DFT results

Compound, Case, Theory, Remark, "Core-level Ir 4f7/2 binding energy (from the Fermi level, calibrated to one measured line) [eV]", Core-level Ir 4f7/2 binding-energy shift (relative to the substrate's own line) [eV]
0.25 ML O(fcc)/Ir(111)-(2×2), "surface Ir atom (bonded to 9 Ir, and to S of the adsorbate; 1.1 Å below the adsorbate-free surface's top heavy atom) beside reacted SOCl2 (split into ClOS (on Ir and O) and Cl (on Ir)), coverage 0.98 per nm²", RPBE ΔSCF on r²SCAN+rVV10 geometries, other products may be lower, 60.65, -0.16